Computed values

CaLa2S4 in I-42d by DFT-r2SCAN -> density 4.49 g/cm^3, energy above the convex hull of competing phases 14 meV/atom, energy of cohesion 5.59 eV per atom [observed: CaLa2S4 (I-43d): density 4.524 g/cm³]
Y8Ni8RuBi7 in F-43m, cubic by DFT-r2SCAN -> density 8.58 g/cm^3, energy above the convex hull of competing phases 130 meV/atom, energy of cohesion 4.45 eV per atom
Ti47MnIn16 in Cm, monoclinic by DFT-r2SCAN -> density 5.90 g/cm^3, energy above the convex hull of competing phases 9 meV/atom, energy of cohesion 4.28 eV per atom, N(EF) 0.65 per eV per atom
NbSe5 in Cmcm, orthorhombic by r2SCAN+rVV10 -> density 5.41 g/cm^3, energy above the convex hull of competing phases 61 meV/atom, energy of cohesion 3.86 eV per atom, N(EF) 0.24 per eV per atom
ZnBeSi2N4 in Pc, monoclinic by DFT-r2SCAN -> density 4.16 g/cm^3, energy above the convex hull of competing phases 30 meV/atom, energy of cohesion 5.36 eV per atom
ScMoO2 in C2/c by r2SCAN+U -> density 5.14 g/cm^3, energy above the convex hull of competing phases 277 meV/atom
ZrAs in Fm-3m, no spin by DFT-r2SCAN -> density 6.78 g/cm^3, energy of cohesion 5.54 eV per atom, N(EF) 0.505 per eV per atom
ordered Hg0.5Cd0.5Se0.5S0.5 in R3m, rhombohedral by r2SCAN+rVV10 -> density 6.53 g/cm^3, energy above the convex hull of competing phases 37 meV/atom, energy of cohesion 2.45 eV per atom
InSeS in P2_1/c, monoclinic by rev-vdW-DF2 -> density 4.83 g/cm^3, energy above the convex hull of competing phases 91 meV/atom
Ce5Si3 in I4/mcm, tetragonal by DFT-r2SCAN -> density 6.52 g/cm^3, energy above the convex hull of competing phases -23 meV/atom, energy of cohesion 4.87 eV per atom, N(EF) 1.16 per eV per atom [observed: density 6.079 g/cm³ (X-ray)]
CaMgGe in Pnma by DFT-r2SCAN -> density 3.29 g/cm^3, energy above the convex hull of competing phases -94 meV/atom, energy of cohesion 3.22 eV per atom
MgTiN2 in Cm by DFT-r2SCAN -> density 4.25 g/cm^3, energy of cohesion 5.56 eV per atom
ordered Ga0.5Al0.5Sb in I-42d, tetragonal by r2SCAN+rVV10 -> density 4.90 g/cm^3, energy above the convex hull of competing phases 3 meV/atom, energy of cohesion 3.31 eV per atom
MgNiSiO4 olivine by r2SCAN+U -> density 4.07 g/cm^3, energy above the convex hull of competing phases 29 meV/atom
Cd24Zn7MnO32 in Cm by DFT-r2SCAN -> density 6.41 g/cm^3, energy above the convex hull of competing phases 66 meV/atom, energy of cohesion 3.33 eV per atom, N(EF) 0.07 per eV per atom
CdBeSe2 in I-42d, tetragonal by r2SCAN+rVV10 -> density 5.30 g/cm^3, energy above the convex hull of competing phases 23 meV/atom, energy of cohesion 3.47 eV per atom
InTi4N3 in P6_3/mmc, hexagonal by DFT-r2SCAN -> density 6.12 g/cm^3, energy above the convex hull of competing phases -14 meV/atom, energy of cohesion 6.03 eV per atom, N(EF) 0.23 per eV per atom
Er2Au in Pnma, orthorhombic by DFT-r2SCAN -> density 11.73 g/cm^3, energy above the convex hull of competing phases -57 meV/atom, N(EF) 0.79 per eV per atom
Y3Ni6Sn5 in Immm by DFT-r2SCAN -> density 7.90 g/cm^3, energy above the convex hull of competing phases 17 meV/atom, energy of cohesion 4.56 eV per atom, N(EF) 0.79 per eV per atom
Ti48AlC8O16 in P31m, trigonal, no spin by DFT-r2SCAN -> density 4.90 g/cm^3, energy of cohesion 6.08 eV per atom, N(EF) 0.615 per eV per atom
MnFe6Ge6 in P6/mmm, hexagonal by DFT-r2SCAN -> density 7.76 g/cm^3, energy above the convex hull of competing phases 37 meV/atom, energy of cohesion 4.23 eV per atom, N(EF) 0.40 per eV per atom
BaLu7W8O32 in P1, triclinic by r2SCAN+U -> density 9.49 g/cm^3, energy above the convex hull of competing phases 49 meV/atom
Ti3Al7 in I4_1/amd, tetragonal by DFT-r2SCAN -> density 3.53 g/cm^3, energy above the convex hull of competing phases 15 meV/atom, energy of cohesion 4.36 eV per atom, N(EF) 0.44 per eV per atom
Mn5Co in Cmmm, orthorhombic by DFT-r2SCAN -> density 6.78 g/cm^3, energy above the convex hull of competing phases 52 meV/atom, energy of cohesion 3.54 eV per atom, N(EF) 0.65 per eV per atom
TlScZrSe5 in Cmcm by r2SCAN+rVV10 -> density 6.05 g/cm^3, energy above the convex hull of competing phases 19 meV/atom, energy of cohesion 4.59 eV per atom
ThMg2Pd5 in I4/mmm by DFT-r2SCAN -> density 9.86 g/cm^3, energy above the convex hull of competing phases 23 meV/atom, energy of cohesion 4.54 eV per atom, N(EF) 0.26 per eV per atom
Pd2Te in Pnma, orthorhombic by DFT-r2SCAN -> density 9.88 g/cm^3, energy above the convex hull of competing phases 66 meV/atom, energy of cohesion 3.77 eV per atom, N(EF) 0.53 per eV per atom
LaGdO2 in I4_1/amd, tetragonal by DFT-r2SCAN -> density 8.63 g/cm^3, energy above the convex hull of competing phases 113 meV/atom, energy of cohesion 6.39 eV per atom, N(EF) 0.45 per eV per atom
CuCd3AlTe5 in C222_1, orthorhombic by r2SCAN+rVV10 -> density 5.64 g/cm^3, energy above the convex hull of competing phases 14 meV/atom, energy of cohesion 2.89 eV per atom
delafossite silver aluminum oxide in R-3m, rhombohedral by DFT-r2SCAN -> density 6.30 g/cm^3, energy above the convex hull of competing phases -59 meV/atom, energy of cohesion 5.21 eV per atom
Sc6Ni24Ge12B in P2/m, monoclinic, no spin by DFT-r2SCAN -> density 7.53 g/cm^3, energy of cohesion 4.85 eV per atom, N(EF) 0.686 per eV per atom
Y7Al24TiO48 in C2, monoclinic by DFT-r2SCAN -> density 4.09 g/cm^3, energy above the convex hull of competing phases 54 meV/atom, energy of cohesion 6.61 eV per atom